First-principles data

Q: What does rVV10 give for an ultrathin sheet of ReMoS4 (Cm, no. 8) (N = 3 layers)?
A: The electronic DOS in a window of about ±0.2 eV centered on the Fermi energy is 0.455 states/eV per atom.

Task: estimate the TPSS result for a (001)-oriented surface of moganite (SiO2) (13.7-Å-thick slab).
Answer: valence band maximum below the vacuum level 6.8 eV
Measurements on SiO2 (amorphous) find an ionisation energy of 9.4 eV.

Task: estimate the PBE0 result for Sc2InAlN4 (R-3m).
Answer: calculated smallest valence-to-conduction band gap at the same k-point 4.133 eV

Q: What does PBE+D3(BJ) give for an ultrathin sheet of SrH4O3 (Pmc21, no. 26) (1L)?
A: The cleavage energy E_cl is 0.6 J m⁻².

Task: estimate the PBE result for AlRu2Ta (P4/mmm, no. 123).
Answer: electronic DOS in a window of about ±0.4 eV centered on the Fermi energy 0.266 states/eV per atom

Task: estimate the PBE result for the TaTiLaO6(11-20) surface (P312, no. 149) (5.3-Å-thick slab).
Answer: surface energy γ 0.8 J m⁻²

Task: estimate the rev-vdW-DF2 result for a neutral native In interstitial in LiInO (P4/mmm, no. 123) (24-atom cell, chemical potentials of the pure elements) (remark: doubtful: it includes the strain energy of another functional's geometry).
Answer: formation energy E_f 0.9 eV

Task: estimate the PET-OMat-S (machine-learned potential) result for a neutral vacant Ni site in Ti2Ni (Fm-3m, no. 225) (supercell of 24 atoms, under nickel-rich conditions).
Answer: formation energy E_f 2.0 eV

Task: estimate the r2SCAN result for Na4ZnHg3As4 (I-42m).
Answer: D_calc 6.369 g/cm3, avg. NN distance r_NN 2.809 Å, a 6.200 Å, lattice constant c 14.36 Å, average distance d_avg from Zn to the 4 nearest atoms 2.647 Å and average distance d_avg from Hg to the 4 nearest atoms 2.813 Å

Task: estimate the LAK result for a neutral vacant Cr site in CrN (I4/mmm, no. 139) (32-atom supercell) (remark: doubtful).
Answer: electronic DOS in a window of about ±0.4 eV centered on the Fermi energy 0.338 states/eV per atom and spin polarization P close to the Fermi level -15.87 %

Q: What does r2SCAN+D3(BJ) give for an ultrathin sheet of ordered W0.5Mo0.5SSe (Cm, no. 8) (N = 2 layers) (remark: doubtful)?
A: The valence band maximum below the vacuum level is 5.4 eV.

Q: What does HSE06@PBE give for a sheet of Sn3SiS8 (C2/m) (1 layer)?
A: The CBM depth below vacuum is 5.1 eV.

Task: estimate the PBEsol result for a neutral vacant Ni site in NiP3 (Im-3, no. 204) (32-atom supercell).
Answer: average displacement of first-nearest-neighbor atoms away from the defect site -0.089 Å and maximum host-atom displacement Δr_max 0.102 Å

Q: What does PBEsol give for ordered ZnS0.25Se0.5Te0.25 (P3m1, no. 156)?
A: The mean atomic volume is 23 Å^3/atom.

Task: estimate the PBE0@PBE result for the (100) surface of cristobalite-type BAsO4 (I-4) (6.9 Å film).
Answer: CBM depth below vacuum 2.5 eV

Q: What does Stillinger-Weber (force field) give for Zn6TeS2Se3 (C2, no. 5)?
A: The mean atomic volume is 23 Å^3/atom.

Task: estimate the PBEsol result for a (001)-oriented surface of galena (PbS) (Fm-3m, no. 225) (15.0-Å-thick slab).
Answer: calculated smallest valence-to-conduction band gap at the same k-point 0.657 eV
Experimentally, bulk PbS (rocksalt, Fm-3m) has a smallest direct gap of 0.41 eV (300 K, direct).

Q: What does PBEsol give for the ordered Cd0.5Zn0.5S(11-20) surface (R3m, no. 160) (9.8-Å-thick slab)?
A: The valence band maximum below the vacuum level is 6.0 eV.

Task: estimate the r2SCAN result for Ti2Ta2NbVSi12 (C2).
Answer: heat of formation -0.5 eV per atom

Q: What does PBEsol give for the NbTi2N3(001) surface (I4/mmm, no. 139) (12.8-Å-thick slab)?
A: The avg. NN distance r_NN is 2.075 Å, the slab thickness between the outermost nuclei is 10.84 Å and the shortest interatomic distance is 2.003 Å.

Task: estimate the PBEsol result for a Lu atom occupying a Th lattice site in Ir2Th (Fd-3m, no. 227) (1-in-8 replacement).
Answer: electronic DOS in a window of about ±0.4 eV centered on the Fermi energy 0.832 states/eV per atom

Task: estimate the PBE0@PBE result for PbSbS2Br (C2/m).
Answer: calculated smallest valence-to-conduction band gap at the same k-point 2.635 eV

Task: estimate the PBE result for a Sb atom occupying a Te lattice site in Cd2BaCTe (P3m1, no. 156) (1-in-6 replacement).
Answer: a 4.379 Å, lattice constant c 7.977 Å, mean dopant–neighbour distance over the 7 closest atoms 3.200 Å and atomic volume change ΔΩ/Ω_0 -0.457 %

Task: estimate the r2SCAN+rVV10 result for a neutral In vacancy (6-fold site) in InGaO3 (Cm) (30-atom cell).
Answer: total magnetic moment per cell 3 μ_B and largest atomic spin magnetic moment 0.600 μ_B

Q: What does optB88-vdW give for the hexagonal HfB2(11-20) surface (10.9-Å-thick slab) (remark: doubtful: it includes the strain energy of another functional's geometry)?
A: The surface energy γ is 3.8 J m⁻².

Q: What does PBEsol give for a Ga substitutional in face-centered cubic Au (doped with 12.5% gallium) (remark: doubtful: the k-mesh, or the interpolation on it, may be too coarse)?
A: The electronic DOS in a window of about ±0.4 eV centered on the Fermi energy is 0.328 states/eV per atom.

Task: estimate the PBE result for the WVCN(11-20) surface (R3m, no. 160) (9.0-Å-thick slab).
Answer: electronic DOS in a window of about ±0.2 eV centered on the Fermi energy 0.565 states/eV per atom

Q: What does r2SCAN+rVV10 give for an ultrathin sheet of SnTiS4 (C2/m, no. 12) (N = 3 layers)?
A: The calculated E_g is 0.2 eV.

Q: What does PBE give for PdCoFe2 (P4/mmm, no. 123)?
A: The mean atomic volume is 13 Å^3/atom.

Q: What does LDA give for ordered Hf0.5Ti0.5NCl (P21/m, no. 11) (remark: doubtful: it includes the strain energy of another functional's geometry)?
A: The heat of formation is -2.0 eV per atom.

Task: estimate the PBE result for an O atom occupying a N lattice site (site 1 of 2) in orthorhombic MgSiN2 (1-in-16 replacement) (remark: doubtful: it includes the strain energy of another functional's geometry).
Answer: ΔE_sub 0.3 eV

Task: estimate the r2SCAN result for the (11-20) surface of InGaAlP3 (P3m1) (4.0 Å film).
Answer: CBM depth below vacuum 3.7 eV